DFT results

B1 lithium fluoride, neutral Li monovacancy, cell size N$_{atoms}$ = 32 by r²SCAN -> mean outward NN displacement Δr around the defect 0.080 Å, largest displacement of a host atom 0.080 Å
Na$_2$TlPS$_4$ [I$\bar{4}$2m] by SOGGA (remark: doubtful) -> hole effective mass (harmonic mean over directions) 0.761 m0
thallium pentaphosphide [Pmc2$_1$], Se atom occupying a P lattice site (site 4 of 8), sublattice concentration 1/20 by HSE06 -> theoretical largest energy gap near the Fermi level 0.676 eV, theoretical E$_{LUMO}$ − E$_{HOMO}$ 0.000 eV
Sc$_2$PdCu$_2$(100) surface [P4/mbm], 13.7 Å slab by r2SCAN+rVV10 -> specific surface energy 1.6 J m⁻²
Ba$_2$SrPd$_4$Sn$_3$ [P$\bar{4}$m2], neutral Pd on the Sn site (4-fold site), cell size N$_{atoms}$ = 30 by HSE06 -> density of states within about 0.4 eV of the Fermi energy 0.446 states/eV per atom
Ag$_4$Cu(110) surface [P4/mmm], 8.1 Å slab by EAM (force field) -> specific surface energy 1.0 J m⁻²
Y$_3$CoAlS$_7$ [P6$_3$], neutral Al on the Y site, cell size N$_{atoms}$ = 24 by r²SCAN -> net spin magnetization integrated over the cell 2 μB, largest on-site spin moment 1.360 μB
In$_8$P$_5$As$_3$ [P3m1], neutral In monovacancy (site 6 of 8), cell size N$_{atoms}$ = 48 by r²SCAN (remark: doubtful: the moment doesn't fit the electron count, so bands are partly filled on this k-mesh) -> net spin magnetization integrated over the cell 2.002 μB, largest on-site spin moment 0.327 μB
MgTiRhPt [P$\bar{4}$2m] by MS-B86bl (remark: doubtful: it includes the strain energy of another functional's geometry) -> enthalpy of formation -0.8 eV per atom
MgLaPd4In2 [R-3m] by LDA -> theoretical bandgap energy 0.0 eV
Co$_2$AlSi [Fm$\bar{3}$m], neutral Si on the Co site, cell size N$_{atoms}$ = 32 by r2SCAN+rVV10 -> density of states within about 0.4 eV of the Fermi energy 0.207 states/eV per atom, spin polarization near E$_F$ 42.63 %, net spin magnetization integrated over the cell 9.832 μB, largest on-site spin moment 0.796 μB
Hf3ZrS6Se2 [Pm], neutral S interstitial, 24-atom cell by HSEsol -> theoretical largest energy gap near the Fermi level 1.387 eV, theoretical E$_{LUMO}$ − E$_{HOMO}$ 1.387 eV
Zr$_4$NiGa(101) surface [P4/mcc], 4.1 Å slab by LDA (remark: doubtful: it includes the strain energy of another functional's geometry) -> specific surface energy 2.0 J m⁻²
Y2GaSn2 [C2/m] by r²SCAN -> volume per atom 26 Å3/atom
HfCl2Br2 [P2/c], S substituting for Br, 1 in 12 by rVV10 -> net spin magnetization integrated over the cell 1 μB, largest on-site spin moment 0.559 μB
Hf3Te [P1], Se substituting for Te, 1 in 8 by PBEsol -> density of states within about 0.4 eV of the Fermi energy 0.677 states/eV per atom
LaAuSi [P-6m2], (11-20) surface, 6.5 Å film by PBEsol -> work function Φ 3.8 eV
B2 cobalt aluminide, Au atom occupying an Al lattice site, sublattice concentration 1/16 by PBEsol -> density of states within about 0.4 eV of the Fermi energy 0.497 states/eV per atom
SrAg$_2$InGa [Imm2] by PBEsol -> bulk modulus B$_0$ 59 GPa
TiCr$_2$, (10$\bar{1}$0)-oriented film, ~8 Å thick, outermost Cr replaced by Mo by PBEsol -> mean nearest-neighbour distance 2.468 Å, out-of-plane distance between the outermost atoms 7.284 Å, distance from a substituted site to the nearest host atom in the film 2.447 Å
MnAu$_4$Ag(110) surface [P4/mmm], 9.5 Å slab by PBEsol+DMFT (remark: not the ground state) -> largest paramagnetic-state d-shell local moment at long times 4.031 μB, maximum equal-time d-shell moment 4.095 μB
TiPdSi [P$\bar{6}$2m] by r2SCAN+SOC -> density of states within about 0.2 eV of the Fermi energy 0.517 states/eV per atom
Ti$_6$Ni$_2$N(110) surface [C2/m], 11.4 Å slab by r²SCAN -> mean nearest-neighbour distance 2.189 Å, slab thickness between the outermost nuclei 10.54 Å, shortest interatomic contact 1.906 Å
InAl3P3Sb [R3m], (11-20) surface, 4.1 Å film by r²SCAN -> conduction band minimum below the vacuum level 3.6 eV
NbW$_2$S$_3$Se$_3$ [P3m1], neutral W monovacancy (site 2 of 2), pure-element reservoirs, 36-atom supercell by r2SCAN+rVV10 -> defect formation energy 5.3 eV
Ga3N2P [P3m1], (11-20) surface, 6.8 Å film by HSE12 (remark: doubtful: it includes the strain energy of another functional's geometry) -> specific surface energy 0.7 J m⁻²
MgTi$_5$ [P$\bar{6}$m2], neutral Ti monovacancy (site 3 of 3), cell size N$_{atoms}$ = 24 by optB88-vdW -> density of states within about 0.4 eV of the Fermi energy 1.314 states/eV per atom
Mn2Co3Al [Cmmm], (010) surface, 17.8 Å film by HSE06 (remark: doubtful) -> work function Φ 4.2 eV
Ti$_2$W$_3$N$_5$ [P$\bar{6}$m2], neutral W monovacancy (site 1 of 2), pure-element reservoirs, 40-atom supercell by HSE06 (remark: doubtful: it includes the strain energy of another functional's geometry) -> defect formation energy 3.4 eV
Mg$_2$Pt$_5$AsP [P4mm] by HSE03 -> theoretical bandgap energy 0.0 eV
Ti$_2$CGe [R$\bar{3}$m], neutral C monovacancy, pure-element reservoirs, 28-atom supercell by rMS-RPBEl (remark: doubtful: it includes the strain energy of another functional's geometry) -> defect formation energy 2.8 eV
PtZn$_3$, (100)-oriented film, slab thickness of about 8 Å by rev-vdW-DF2 (remark: doubtful) -> density of states within about 0.2 eV of the Fermi energy 0.252 states/eV per atom